{"compound": "Si(100)-(2×1) passivated with one Br per dimer atom (two per dimer)", "system": "etch step (*Si)SiBr3 → *SiBr + SiBr2(g) (SiBr2 leaving; once the site has reacted with 2 HBr), surface area of 1.18 nm² per cell", "method": "r2SCAN+rVV10", "remark": "this method missed its lab check on desorption; includes the strain of a crowded layer", "energy change of reaction through to fully separated products [eV]": 0.55, "energy to desorb the gaseous product [eV]": 0.44}
{"compound": "a-Ta2O5 slab with 4.7 surface OH per nm²", "system": "bis(acetylacetonato)dioxomolybdenum adsorbed, A = 1.27 nm², P = 10 Pa", "method": "transition-state theory on HSE06-D3(BJ)//r2SCAN+rVV10", "remark": "not checked against measurements; one patch of a glass that a learned potential made; the slab has a lower form", "base-10 logarithm of the equilibrium fractional coverage of the intact adsorbate at 250 °C, without reactions": 0.0}
{"compound": "gas-phase silylation Ru(Me-amd)2(CO)2 + SiH4 → Ru(Me-amd)(SiH3)(CO)2 + HMe-amd", "system": "HMe-amd: N,N'-dimethylacetamidine, Me-amd: N,N'-dimethylacetamidinate", "method": "r2SCAN-D4//ωB97X-D3(BJ)", "remark": "not checked against measurements", "H(TS) − H(separated reactants) at 298 K on the singlet (S = 0) surface [kJ/mol]": 49.2}
{"compound": "Pca2₁ HfO2 with 12.5% Al on cation sites and compensating vacancies on 3.12% of O sites, dopants filling adjacent cation planes perpendicular to the b axis in turn", "system": "mechanically free, Hf28Al4O62 cell, monodomain, long axis as 1, polarization as 3, sign of P taken from the fluorite reference", "method": "r2SCAN+rVV10", "remark": "not checked against measurements", "second-order elastic constant C44 [GPa]": 94, "second-order elastic constant C55 [GPa]": 78, "second-order elastic constant C66 [GPa]": 115}
{"compound": "low-density non-crystalline InGaZnO4 (mass density 5.53 g/cm³)", "system": "O atom (bonded to 1 Ga and 2 Zn; 2.88 Å from the defect) at an O vacancy (charge 0; the missing O was bonded to 1 Ga and 2 Zn; nearest metals Zn at 1.7 Å, Ga at 1.9 Å, Zn at 2.5 Å, Zn at 3.3 Å and Ga at 3.8 Å)", "method": "LAK on r2SCAN geometries", "remark": "such values missed their lab check; a learned potential made the glass; it may ionize in a larger cell", "¹⁷O quadrupole coupling constant (C_Q) [MHz]": 4.23}
{"compound": "interstitial H in amorphous Ga-Zn oxide (Ga:Zn = 2:1)", "system": "168-atom sample no. 4", "method": "HSE06", "remark": "a learned potential made the glass; the activation energy is too high, to judge by measurements", "E_m (long-range, from the deepest site), q = +1 [eV]": 1.44}
{"compound": "hydroxylated (0001) surface of α-Al2O3 at a bridging OH coverage of 15.3 nm⁻²", "system": "band of the bend of OH bonded to two Al (the 3rd highest in wavenumber of 3 such; one mode per cell) at the reacting site after the step O-H* + SiMe3(NMe2) → O-SiMe3* + HNMe2, in-plane cell area of 1.4 nm²", "method": "rev-vdW-DF2", "remark": "not checked against measurements; the product may have lower forms; less sure, as it couples to atoms that were held", "integrated IR absorption intensity per cell, polarised along the surface normal [km/mol]": 17}
{"compound": "180° wall between polar domains on the (21-30) plane of wurtzite ZnO", "system": "IDB* wall with one kink per 2.5 unit cells, moving by kink propagation, -2% biaxial strain in the basal plane", "method": "r2SCAN", "remark": "not checked against measurements", "wall energy [mJ/m²]": 215.7, "domain-wall motion barrier per unit wall area [mJ/m²]": 114.1, "polarization change from one side of the DW to the other [μC/cm2]": 186.8}
{"compound": "TlSr2CaCu2O7", "space_group": "P4/mmm", "system": "r2SCAN structure", "method": "PBEsol", "ρ₀λ product along a (constant mean free path approximation) [×10⁻¹⁶ Ω m²]": 26.2, "ρ₀λ product along c (constant mean free path approximation) [×10⁻¹⁶ Ω m²]": 217, "ρλ product (constant mean free path, from the direction-averaged conductivity) [×10⁻¹⁶ Ω m²]": 37.1}
{"compound": "the gas-phase reaction La(NMe2)3 + H2O → La(NMe2)2(OH) + HNMe2", "method": "ωB97M-V", "remark": "not checked against measurements; the saddle lies below the separated products; the reactants first form a complex; a lower saddle may have been missed; the barrier from the reactants' complex may be much higher", "single-step enthalpy of the transition state relative to separated reactants at 298 K [kJ/mol]": -76.1, "one-step Gibbs free energy barrier at 298 K and 1 bar relative to the separated reactants [kJ/mol]": -36, "one-step Gibbs free energy barrier at 500 K and 1 bar relative to the separated reactants [kJ/mol]": -8, "one-step Gibbs free energy barrier at 700 K and 1 bar relative to the separated reactants [kJ/mol]": 21, "S(TS) − ΣS(separated reactants) at 298 K and 1 bar, one step [J/(mol K)]": -134}
{"compound": "bare W(110)", "system": "reaction Mo(MeCp)(CO)2(NO) → Mo(MeCp)(CO)(NO)* + CO* (Mo(MeCp)(CO)2(NO) = dicarbonyl(methylcyclopentadienyl)(nitrosyl)molybdenum) at a full inhibitor layer of (dimethylamino)trimethylsilane (bound by SiMe3(NMe2) → SiC5H14N* + ½ H2; 2.0 per nm²), 1.48 nm² cell, gas at 10 Pa", "method": "transition-state theory on optB88-vdW//r2SCAN+rVV10", "remark": "not checked against measurements; from a constrained structure, not a true saddle; other bonds change too; the inhibitors move aside, over an unknown barrier; the top may be a constrained point on the way into the layer; with estimated vibrations", "log10 of the rate constant of the reverse reaction in s⁻¹ at 250 °C": -53.4}
{"compound": "V_Ge near the interface of a pseudomorphic Si0.75Ge0.25 epilayer on Si(001)", "system": "4.9 Å into Si0.75Ge0.25 from interface 1, local environment 1 Ge + 3 Si", "method": "HSE06", "remark": "one site in one model; one charge is only metastable; this method missed its lab check", "vertical charge transition level above the Si0.75Ge0.25 VBM (charge +2 → +1) [eV]": -0.08, "energy gained by relaxing the defect in charge state +1 from the geometry of charge state +2 [eV]": 0.13, "vertical charge transition level above the Si0.75Ge0.25 VBM (charge +1 → +2) [eV]": -0.30, "energy gained by relaxing the defect in charge state +2 from the geometry of charge state +1 [eV]": 0.08, "mass-weighted atomic displacement on charge capture or emission, ΔQ (+2/+1) [amu^½ Å]": 3.7}